Simulation summary

Q: What does DFT (r2SCAN) give for a selenium atom occupying an antimony lattice site (site 3 of 3) in AlAs<sub>4</sub>Ga<sub>6</sub>Sb<sub>3</sub> (Cm) (substituted fraction x = 1/9) (remark: doubtful)?
A: The substitution energy is -0.16 eV.

Task: estimate the hybrid DFT (HSE06) result for a strontium atom occupying a lanthanum lattice site in BiLaTe (Pnma) (substituted fraction x = 1/8) (remark: doubtful: it includes the strain energy of another functional's geometry).
Answer: substitution energy 1.17 eV

Task: estimate the SOGGA result for a hafnium atom occupying a barium lattice site in Au<sub>3</sub>BaSi (C2/m) (substituted fraction x = 1/6) (remark: doubtful: it includes the strain energy of another functional's geometry).
Answer: substitution energy 2.10 eV

Q: What does rMS-RPBEl give for P substituting for N in CrWCN (P3m1) (1 in 9) (remark: doubtful: it includes the strain energy of another functional's geometry)?
A: The substitution energy is 1.30 eV.